Calculated properties

When W(110) with adsorbed SiF(CH3)2 is calculated with rev-vdW-DF2, the minimum adsorbate–surface Si–W distance is 2.56 angstrom, the minimum adsorbate–surface F–W distance is 2.33 angstrom, the maximum C–Si bond distance in the adsorbate is 1.91 angstrom and the internal Si-F bond length of the adsorbate is 1.73 angstrom.